Calculated properties

| compound | space group | functional | result |
|---|---|---|---|
| NiFe2O4 | Imma, #74 | r2SCAN+U | ΔE vs. competing phases 24 meV per atom |
| NiV2O5 | P-1, #2 | r2SCAN+U | ΔE vs. competing phases 20 meV per atom |
| PdAs2S4 | P21/c | r2SCAN+rVV10 | ΔE vs. competing phases 7 meV per atom |
| Mg3MoN4 | C2 | r²SCAN | ΔE vs. competing phases 110 meV per atom |
| SrAl3B | Pmmm, #47 | r²SCAN | ΔE vs. competing phases 27 meV per atom; density of states at the Fermi energy 0.24 per eV per atom |
| MnZn2As2 | P-3m1, #164 | r²SCAN | ΔE vs. competing phases 39 meV per atom; density of states at the Fermi energy 0.02 per eV per atom |
| YMo2N5 | Pmmn, #59 | r²SCAN | ΔE vs. competing phases 85 meV per atom |
| ZnWN2 | P63mc, #186 | r²SCAN | ΔE vs. competing phases 12 meV per atom |